Computed values

We ran HSE06 (partly with r2SCAN force constants) + T-matrix and Boltzmann transport on Ir on Si's site in 4H-SiC [P63mc] (4H polytype, hexagonal (h) Si site, charge +1, no free-carrier scattering, 1e20 defects/cm³, averaged over directions) (remark: the same calculation in r2SCAN missed its lab check on dopants that give free carriers; from a small supercell, whose images affect the defect strongly) and found that its lattice thermal conductivity at 300 K (with only the defect's mass change) is 143 W/(m K).
We ran r2SCAN + T-matrix and Boltzmann transport on Ru_Al in wurtzite AlN [P6_3mc] (charge state +1, free-carrier scattering neglected, defect concentration 1 × 10²⁰ cm⁻³, directionally averaged) (remark: this method missed its lab check on dopants that give free carriers; the defect's scattering is probably a little low) and found that its lattice thermal conductivity at 300 K (with only the defect's force-constant change) is 209 W/(m K).
We ran r2SCAN + T-matrix and Boltzmann transport on Li_i in Ge-I (charge +1, defect conc. 1E20 cm-3, w/o free-carrier scattering) (remark: this method missed its lab check on dopants that give free carriers) and found that its lattice thermal conductivity at 300 K (free paths limited by boundaries to 20 nm) is 7.65 W/(m K), its lattice thermal conductivity at 300 K (free paths limited by boundaries to 100 nm) is 16.9 W/(m K) and its lattice thermal conductivity at 300 K (free paths limited by boundaries to 1000 nm) is 32.2 W/(m K).
When Cl_i in C [Fd-3m] (charge -1, defect conc. 1E20 cm-3, w/o free-carrier scattering) is calculated with r2SCAN + T-matrix and Boltzmann transport (remark: this method missed its lab check on dopants that give free carriers), the lattice thermal conductivity at 300 K (free paths limited by boundaries to 20 nm) is 58.0 W/(m K), the lattice thermal conductivity at 300 K (free paths limited by boundaries to 100 nm) is 143 W/(m K) and the lattice thermal conductivity at 300 K (free paths limited by boundaries to 1000 nm) is 270 W/(m K).
When Ge_Ga in cubic GaP (charge +1, defect conc. 1E20 cm-3, w/o free-carrier scattering) is calculated with r2SCAN + T-matrix and Boltzmann transport (remark: this method missed its lab check on dopants that give free carriers; the defect's scattering is probably a little low), the lattice thermal conductivity at 300 K (free paths limited by boundaries to 20 nm) is 7.71 W/(m K), the lattice thermal conductivity at 300 K (free paths limited by boundaries to 100 nm) is 20.9 W/(m K) and the lattice thermal conductivity at 300 K (free paths limited by boundaries to 1000 nm) is 54.1 W/(m K).
We ran r2SCAN + T-matrix and Boltzmann transport on N on O's site in alpha-Al2O3 [R-3c] (neutral, 1 unpaired electron, 1e20 defects/cm³, averaged over directions) (remark: this method missed its lab check; leaves out scattering by the defect's spin or reorientation) and found that its lattice thermal conductivity at 300 K (free paths limited by boundaries to 20 nm) is 12.9 W/(m K), its lattice thermal conductivity at 300 K (free paths limited by boundaries to 100 nm) is 21.9 W/(m K) and its lattice thermal conductivity at 300 K (free paths limited by boundaries to 1000 nm) is 32.5 W/(m K).
When Ge_Al in zinc-blende AlAs (q = +1, without phonon-carrier scattering) is calculated with r2SCAN + T-matrix and Boltzmann transport (remark: this method missed its lab check on dopants that give free carriers; the defect's scattering is probably a little low), the lattice thermal conductivity at 300 K (1e17 defects/cm³) is 100 W/(m K), the lattice thermal conductivity at 300 K (1e18 defects/cm³) is 99.5 W/(m K), the lattice thermal conductivity at 300 K (1e19 defects/cm³) is 91.9 W/(m K), the lattice thermal conductivity at 300 K (1e20 defects/cm³) is 59.5 W/(m K) and the lattice thermal conductivity at 300 K (1e21 defects/cm³) is 24.4 W/(m K).
We ran r2SCAN + T-matrix and Boltzmann transport on a vacant O lattice site in alpha-Ga2O3 [R-3c] (neutral defect, directionally averaged) (remark: this method missed its lab check; may not be converged in the phonon mesh; the change in the bonds probably reaches beyond the atoms calculated; a lower structure may have been missed; this charge state may not be the stable one) and found that its lattice thermal conductivity at 300 K (1e17 defects/cm³) is 16.3 W/(m K), its lattice thermal conductivity at 300 K (1e18 defects/cm³) is 16.3 W/(m K), its lattice thermal conductivity at 300 K (1e19 defects/cm³) is 15.9 W/(m K), its lattice thermal conductivity at 300 K (1e20 defects/cm³) is 13.9 W/(m K) and its lattice thermal conductivity at 300 K (1e21 defects/cm³) is 8.34 W/(m K).
When O on As's site in cubic BAs [F-43m] (charge +1, O relaxed off the site, no free-carrier scattering, 1e20 defects/cm³) is calculated with HSE06 (partly with r2SCAN force constants) + T-matrix and Boltzmann transport (remark: the same calculation in r2SCAN missed its lab check on dopants that give free carriers; from a small supercell, whose images affect the defect strongly), the lattice thermal conductivity at 300 K (free paths limited by boundaries to 20 nm) is 15.8 W/(m K), the lattice thermal conductivity at 300 K (free paths limited by boundaries to 100 nm) is 33.0 W/(m K) and the lattice thermal conductivity at 300 K (free paths limited by boundaries to 1000 nm) is 54.4 W/(m K).
We ran PBEsol (partly with r2SCAN force constants) + T-matrix and Boltzmann transport on Mo on B's site in zinc-blende BP [F-43m] (charge -1, no free-carrier scattering, 1e20 defects/cm³) (remark: the same calculation in r2SCAN missed its lab check on dopants that give free carriers; from a small supercell, whose images affect the defect strongly) and found that its lattice thermal conductivity at 300 K (free paths limited by boundaries to 20 nm) is 24.9 W/(m K), its lattice thermal conductivity at 300 K (free paths limited by boundaries to 100 nm) is 52.0 W/(m K) and its lattice thermal conductivity at 300 K (free paths limited by boundaries to 1000 nm) is 81.3 W/(m K).
When Co_Mg in rock-salt MgO (charge +1, defect conc. 1E20 cm-3, w/o free-carrier scattering) is calculated with PBEsol (partly with r2SCAN force constants) + T-matrix and Boltzmann transport (remark: the same calculation in r2SCAN missed its lab check on dopants that give free carriers; the defect's scattering is probably a little low), the lattice thermal conductivity at 300 K (free paths limited by boundaries to 20 nm) is 18.0 W/(m K), the lattice thermal conductivity at 300 K (free paths limited by boundaries to 100 nm) is 28.6 W/(m K) and the lattice thermal conductivity at 300 K (free paths limited by boundaries to 1000 nm) is 38.2 W/(m K).
We ran r2SCAN + T-matrix and Boltzmann transport on C_O in m-HfO2 (threefold-coordinated O site, -2 charge state, free-carrier scattering neglected, defect concentration 1×10²⁰ cm⁻³, directionally averaged) (remark: this method missed its lab check on dopants that give free carriers; the defect's scattering is probably a little low; the host's anharmonic force constants fit less well than usual) and found that its lattice thermal conductivity at 300 K (free paths limited by boundaries to 20 nm) is 4.82 W/(m K), its lattice thermal conductivity at 300 K (free paths limited by boundaries to 100 nm) is 7.20 W/(m K) and its lattice thermal conductivity at 300 K (free paths limited by boundaries to 1000 nm) is 9.88 W/(m K).
When C_Sb in zinc-blende GaSb [F-43m] (charge -1, defect conc. 1E20 cm-3, w/o free-carrier scattering) is calculated with PBEsol (partly with r2SCAN force constants) + T-matrix and Boltzmann transport (remark: the same calculation in r2SCAN missed its lab check on dopants that give free carriers; the host's gap nearly or wholly closes in this functional), the lattice thermal conductivity at 300 K (with only the defect's mass change) is 22.4 W/(m K).
We ran HSE06 (partly with r2SCAN force constants) + T-matrix and Boltzmann transport on La on Ga's site in zinc-blende GaAs [F-43m] (neutral, La relaxed off the site) (remark: the same calculation in r2SCAN missed its lab check; from a small supercell, whose images affect the defect strongly; rough, as an atom is too loosely held to be harmonic) and found that its lattice thermal conductivity at 300 K (1e17 defects/cm³) is 46.0 W/(m K), its lattice thermal conductivity at 300 K (1e18 defects/cm³) is 44.4 W/(m K), its lattice thermal conductivity at 300 K (1e19 defects/cm³) is 36.1 W/(m K), its lattice thermal conductivity at 300 K (1e20 defects/cm³) is 17.2 W/(m K) and its lattice thermal conductivity at 300 K (1e21 defects/cm³) is 4.92 W/(m K).
When Ta_Ge in zinc-blende Ge0.5Si0.5 [F-43m] (ordered structure, charge state -1, 2 unpaired electrons, free-carrier scattering neglected, defect concentration 1 × 10²⁰ cm⁻³) is calculated with HSE06 (partly with r2SCAN force constants) + T-matrix and Boltzmann transport (remark: the same calculation in r2SCAN missed its lab check on dopants that give free carriers; leaves out scattering by the defect's spin or reorientation; from a small supercell, whose images affect the defect strongly; the real, disordered material conducts heat much less well), the lattice thermal conductivity at 300 K (free paths limited by boundaries to 20 nm) is 7.26 W/(m K), the lattice thermal conductivity at 300 K (free paths limited by boundaries to 100 nm) is 13.7 W/(m K) and the lattice thermal conductivity at 300 K (free paths limited by boundaries to 1000 nm) is 22.3 W/(m K).
We ran PBEsol (partly with r2SCAN force constants) + T-matrix and Boltzmann transport on Fe_Ga in ZnInGaO4 [R3m] (ordered structure, neutral defect, 5 unpaired electrons, directionally averaged) (remark: the same calculation in r2SCAN missed its lab check; leaves out scattering by the defect's spin or reorientation; the real, disordered material conducts heat much less well) and found that its lattice thermal conductivity at 300 K (1e17 defects/cm³) is 23.2 W/(m K), its lattice thermal conductivity at 300 K (1e18 defects/cm³) is 23.2 W/(m K), its lattice thermal conductivity at 300 K (1e19 defects/cm³) is 23.2 W/(m K), its lattice thermal conductivity at 300 K (1e20 defects/cm³) is 23.0 W/(m K) and its lattice thermal conductivity at 300 K (1e21 defects/cm³) is 21.6 W/(m K).
We ran HSE06 (partly with r2SCAN force constants) + T-matrix and Boltzmann transport on Er_Si in diamond cubic Si (-1 charge state, Er displaced from the lattice site on relaxation, without phonon–carrier scattering) (remark: the same calculation in r2SCAN missed its lab check on dopants that give free carriers; rough, as it's largely extrapolated to long waves; from a small supercell, whose images affect the defect strongly; rough, as an atom is too loosely held to be harmonic) and found that its lattice thermal conductivity at 300 K (1e21 defects/cm³) is 9.01 W/(m K).
We ran r2SCAN + T-matrix and Boltzmann transport on O_i in β-Si3N4 [P6_3/m] (neutral charge state, defect density 1×10²⁰ cm⁻³) (remark: this method missed its lab check; this method makes the pure crystal's conductivity far too high) and found that its lattice thermal conductivity at 300 K (perpendicular to c) is 102 W/(m K) and its lattice thermal conductivity at 300 K (along c) is 203 W/(m K).
When interstitial Li in wurtzite ZnO [P63mc] (charge +1, no free-carrier scattering, 1e20 defects/cm³, averaged over directions) is calculated with HSE06 (partly with r2SCAN force constants) + T-matrix and Boltzmann transport (remark: the same calculation in r2SCAN missed its lab check on dopants that give free carriers; the defect's scattering is probably a little low), the lattice thermal conductivity at 300 K (free paths limited by boundaries to 20 nm) is 9.23 W/(m K), the lattice thermal conductivity at 300 K (free paths limited by boundaries to 100 nm) is 17.4 W/(m K) and the lattice thermal conductivity at 300 K (free paths limited by boundaries to 1000 nm) is 29.8 W/(m K).
We ran HSE06 (partly with r2SCAN force constants) + T-matrix and Boltzmann transport on Se_N in wurtzite GaN [P6_3mc] (charge state +1, free-carrier scattering neglected, defect concentration 1 × 10²⁰ cm⁻³, directionally averaged) (remark: the same calculation in r2SCAN missed its lab check on dopants that give free carriers; the defect's scattering is probably a little low) and found that its lattice thermal conductivity at 300 K (with only the defect's force-constant change) is 156 W/(m K).
When Sb_Be in wurtzite BeO (charge state +1, free-carrier scattering neglected, defect concentration 1 × 10²⁰ cm⁻³, directionally averaged) is calculated with r2SCAN + T-matrix and Boltzmann transport (remark: this method missed its lab check on dopants that give free carriers), the lattice thermal conductivity at 300 K (with only the defect's mass change) is 183 W/(m K).
We ran HSE06 (partly with r2SCAN force constants) + T-matrix and Boltzmann transport on a vacant Ge lattice site in rutile GeO2 [P4_2/mnm] (q = -4, without phonon-carrier scattering, orientational average) (remark: the same calculation in r2SCAN missed its lab check on dopants that give free carriers; the defect's scattering is probably a little low; the change in the bonds probably reaches beyond the atoms calculated; a lower structure may have been missed; this charge state may not be the stable one) and found that its lattice thermal conductivity at 300 K (1e17 defects/cm³) is 52.4 W/(m K), its lattice thermal conductivity at 300 K (1e18 defects/cm³) is 52.1 W/(m K), its lattice thermal conductivity at 300 K (1e19 defects/cm³) is 49.0 W/(m K), its lattice thermal conductivity at 300 K (1e20 defects/cm³) is 34.4 W/(m K) and its lattice thermal conductivity at 300 K (1e21 defects/cm³) is 14.3 W/(m K).
We ran PBEsol (partly with r2SCAN force constants) + T-matrix and Boltzmann transport on Mg_In in bixbyite In2O3 (In position of site symmetry C2, defect charge +1, defect density 1E20/cm³, electron-phonon scattering not included) (remark: the same calculation in r2SCAN missed its lab check on dopants that give free carriers; the defect's scattering is probably a little low) and found that its lattice thermal conductivity at 300 K (with only the defect's force-constant change) is 11.1 W/(m K).
When Sb on Zr's site in monoclinic ZrO2 [P21/c] (charge +1, no free-carrier scattering, 1e20 defects/cm³, averaged over directions) is calculated with HSE06 (partly with r2SCAN force constants) + T-matrix and Boltzmann transport (remark: the same calculation in r2SCAN missed its lab check on dopants that give free carriers; the host's anharmonic force constants fit less well than usual), the lattice thermal conductivity at 300 K (with only the defect's mass change) is 11.0 W/(m K).